DFT results

Calculations on a B_{i} center in hexagonal gallium mononitride (net charge +3 e) with PBEsol (partly with r2SCAN force constants) + T-matrix (remark: not checked against measurements; the defect's scattering is probably a little low; a charged defect's resonance can depend on the cell's size; from a small supercell, whose images affect the defect strongly; rough, as an atom is too loosely held to be harmonic; the force constants are rough) yield a lowest resonant phonon-scattering frequency, sharp or broad, from the scattering phase shifts of 1.3 THz.
With PBE0-D3(BJ)/SMD//B3LYP-D4, we obtain for the splitting of the Si–Br bond in Si(SiH3)3–Br (a cluster mimicking Si after halogen-based etching) by molecular water under aqueous conditions (associative pathway in pure water, 2 extra explicit H2O) (remark: this method missed its lab check; the change with temperature is unreliable; rough, as its top isn't a saddle) a log10(k_Eyring/s⁻¹) per bond at 80 °C in pure water of 7.7 and a log10(k_Eyring/s⁻¹) per bond at 160 °C in pure water of 7.3.